La2NiPdZn in Imm2, no. 44 was studied in r2SCAN+rVV10, where its DOS near E_F (about ±0.2 eV) equals 0.746 states/eV per atom. Within r2SCAN+SOC, Ti5Ta in P-62m, no. 189 (under uniaxial strain of +1.2% in the [0001] direction) is found to have a volume of 17.6 Å³ per atom. Within RPA@r2SCAN, AuCuO2 in R-3m is found to have a ΔE_f of 0.05 eV/atom. Within PBEsol, Nb2PtLi3 in Pmm2, no. 25 (in the unit cell of Nb2PtPd3) is found to have a calculated E_g of 0.00 eV. Within PBEsol, CaBi2O6 in P-31m, no. 162 (-0.5% (10-10) biaxial strain) is found to have an E_strained − E_unstrained of 0.420 meV/atom and a mean in-plane stress (negative in compression) of -0.653 GPa. Within r²SCAN, Co6VSi4 in P-6m2, no. 187 (remark: doubtful) is found to have a magnetization M of 0.28 Bohr magnetons per atom. Ti2NbN3 in Immm, no. 71 was studied in PET-MAD-S 1.6 (machine-learned potential), where its bulk modulus B_0 equals 265 GPa. ZrGe in P63/mmc (started as NiAs type) was studied in r²SCAN, where its DOS near E_F (about ±0.2 eV) equals 0.340 states/eV per atom, its average v_F equals 4.642 10⁵ m/s and its E − E(Pnma) equals 197.8 meV/atom. InPd4BiSb2 in Cm, no. 8 (ordered Imm2 structure) was studied in LDA, where its DOS near E_F (about ±0.4 eV) equals 0.472 states/eV per atom. Within r2SCAN+D3(BJ), C20H28F2O4 in P2_1/c, no. 14 is found to have a lowest zone-center optical phonon frequency (negative if imaginary) of 31.80 1/cm, an average ε_∞ of 2.476 and a mean long-wavelength refractive index of 1.573. Hf4MgGaN2 in P-6m2, no. 187 was studied in PET-OMat-S (machine-learned potential), where its ΔE_f equals -1.02 eV/atom. Within PET-OMat-S (machine-learned potential), CsSnH in P2_1/m, no. 11 is found to have a Hill shear modulus of 6.43 GPa, a Hill-averaged Young's modulus of 16.01 GPa, a Poisson's ratio ν_H in the Hill approximation of 0.244, a longitudinal wave velocity of the polycrystalline aggregate of 2.190 km/s, a shear sound speed (polycrystalline) of 1.273 km/s and a θ_D from elastic constants of 128.3 K.